DFT results

According to r2SCAN + SOC, ordered MgSn0.5Si0.5N2 (space group I-42m, tetragonal) has a valence-band spin-splitting energy of 0.00 meV and a conduction-band spin splitting of 0.00 meV.

According to r2SCAN+rVV10, NbTeSe2 (space group P2/m, monoclinic) has a number of 4d electrons per niobium atom in filled states of 4.1, a number of 5s electrons per tellurium atom in filled states of 1.9, an EF-referenced center of mass of the occupied Te 5s partial DOS of -11.11 eV, a number of 5p electrons per tellurium atom in filled states of 4.1, an EF-referenced center of mass of the occupied Te 5p partial DOS of -2.58 eV and a number of 4p electrons per selenium atom in filled states of 4.3.

At the r²SCAN level, In2Ag2La (space group I4/mmm, tetragonal) (remark: metallic, and in good metals electrons carry most of the heat) shows a bulk modulus divided by modulus of rigidity of 3.10, a longitudinal wave speed cL of 3.57 km/s, a transverse sound velocity of 1.69 km/s, a mean sound velocity vm of 1.91 km/s, a Debye temperature (ΘD) of 195 K and a lower limit of lattice thermal conductivity of 0.46 W/m-K.

At the r²SCAN level, LaMg6Ag6 (space group Immm) shows a ΔHf of -0.2 eV per atom.

At the r2SCAN+U+rVV10 level, Mn2RbCs2Br7 (space group I4/mmm, tetragonal) shows a ΔHf of -1.7 eV per atom.

According to r2SCAN+rVV10, orthorhombic GeS2 (space group Fdd2) has an average atomic basin volume of germanium from Bader analysis of 12.5 Å3 and an average atomic basin volume of sulfur from Bader analysis of 31.0 Å3.

At the r²SCAN level, Sn2Cu6Ba (space group P4/mmm, tetragonal) shows a CIELAB lightness L* of 84, a CIELAB a* of -3, a CIELAB yellow-blue coordinate b* of 8 and a chroma in the CIE L*a*b* colour space of 9.

At the r²SCAN level, IrSi3P2 (space group P1, triclinic) shows a 44 component of the elastic stiffness tensor in Voigt notation of 88.6 GPa, a 55 component of the elastic stiffness tensor in Voigt notation of 120 GPa, a 66 component of the elastic stiffness tensor in Voigt notation of 122 GPa, a 14 component of the elastic stiffness tensor in Voigt notation of 6.3 GPa, a 15 component of the elastic stiffness tensor in Voigt notation of 3.1 GPa and a 16 component of the elastic stiffness tensor in Voigt notation of -19.3 GPa.

According to r2SCAN + SOC, Zr2Co2Au (space group P4/mbm) has a cobalt orbital moment m_orb for S ∥ c of 0.044 μB and a Co orbital moment for magnetization along the a axis of 0.055 μB.

At the r²SCAN level, HfCoRh4Zn2 (space group P4/mmm) shows a logarithmic derivative of the magnetic moment with respect to volume of 0.48 and a modulus of hydrostatic compression of 203 GPa.

At the r²SCAN level, Co2Sc2Si2C (space group C2/m, monoclinic) shows a product of resistivity and electron mean free path along the least favourable axis of 26.1 ×10⁻¹⁶ Ω m².

At the r²SCAN level, LaIrSn (space group Pnma) shows a D(EF) with spin-orbit interaction of 0.56 per eV per atom.

At the r²SCAN level, Ga2CaSi2 (space group P-3m1, trigonal) shows an average atomic basin volume of calcium from Bader analysis of 14.3 Å3, an average atomic basin volume of gallium from Bader analysis of 18.4 Å3 and an average atomic basin volume of silicon from Bader analysis of 26.7 Å3.

At the r2SCAN+U shifted to the HSE06 gap level, titanium(III) sulfate (Ti2(SO4)3) (space group P-1, triclinic) shows a long-wavelength refractive index of 1.67, a high-frequency dielectric constant of 2.78, an optical constant n at 589 nm of 1.70, a birefringence Δn at long wavelengths of 0.024, a Δn(589 nm) of 0.027 and an Abbe value of 27.

At the r2SCAN+U shifted to the HSE06 gap level, double perovskite UNiSr2O6 shows a lowest photon energy with direct absorption coefficient α_dir ≥ 1 μm⁻¹ of 4.13 eV, a computed onset energy in excess of the band gap Eg of 0.87 eV, a lowest photon energy with direct absorption coefficient α_dir ≥ 10 μm⁻¹ of 4.81 eV, a direct-transition absorption coefficient α(589 nm) of 0.00 per μm and an ideal solar conversion efficiency of a 0.5 micron thick PV cell without phonon-assisted absorption of 0.2 %.

At the r²SCAN level, PaPdPN (space group P4/nmm) shows a Fermi-level DOS projected onto Pa 6d orbitals (per eV per Pa atom) of 0.37, a Fermi-level DOS projected onto Pa 5f orbitals (per eV per Pa atom) of 1.16, a Fermi-level DOS projected onto Pd 4d orbitals (per eV per Pd atom) of 1.04, a Fermi-level DOS projected onto P 3p orbitals (per eV per P atom) of 1.02 and a Fermi-level DOS projected onto N 2p orbitals (per eV per N atom) of 0.080.

According to r²SCAN, TcPbO4 (space group P21/c, monoclinic) has a local magnetic moment on Tc of 0.42 μB.

At the r2SCAN shifted to the HSE06 gap level, RuZnSbO6 (space group P42nm, tetragonal) shows a computed onset energy in excess of the band gap Eg of 0.20 eV, a lowest photon energy with direct absorption coefficient α_dir ≥ 10 μm⁻¹ of 2.56 eV, a direct-transition absorption coefficient α(589 nm) of 2.2 per μm and an ideal solar conversion efficiency of a 0.5 micron thick PV cell without phonon-assisted absorption of 19.2 %.

According to r²SCAN, Zr6Zn5Ga (space group Immm) has a ΔHf of -0.4 eV per atom.

According to r²SCAN, Ru2BaB2 (space group I4/mmm, tetragonal) has a plasma frequency of 2.29 eV, an rms band velocity at the Fermi level of 2.55 ×10⁵ m/s, an interconnect figure of merit ρλ of 27.9 ×10⁻¹⁶ Ω m², an ωp,min of 0.75 eV, a largest principal plasma frequency of 2.75 eV and a ρλ product along the best axis of 19.5 ×10⁻¹⁶ Ω m².

According to HSE06, Nb3WSe8 (space group Cm) has a computed energy band gap of 0.0 eV.

At the r2SCAN+U level, Li2VO8P2 (space group P21/c, monoclinic) shows a ΔHf of -2.5 eV per atom.

According to r²SCAN, WVNb (space group Imma, orthorhombic) has a 11 component of the elastic stiffness tensor in Voigt notation of 324 GPa, a 12 component of the elastic stiffness tensor in Voigt notation of 162 GPa, a 13 component of the elastic stiffness tensor in Voigt notation of 178 GPa, a 22 component of the elastic stiffness tensor in Voigt notation of 399 GPa, a 23 component of the elastic stiffness tensor in Voigt notation of 163 GPa and a 33 component of the elastic stiffness tensor in Voigt notation of 337 GPa.

At the r2SCAN+rVV10 level, C6H12N2O6P2Zn2 (space group P21/c, monoclinic) shows a number of 2p electrons per nitrogen atom in filled states of 3.6, a barycentre of the filled part of the N 2p band referenced to the valence band edge Ev of -4.47 eV, a number of 1s electrons per hydrogen atom in filled states of 0.7, a barycentre of the filled part of the H 1s band referenced to the valence band edge Ev of -5.03 eV, a number of 3d electrons per zinc atom in filled states of 9.9 and a barycentre of the filled part of the Zn 3d band referenced to the valence band edge Ev of -4.07 eV.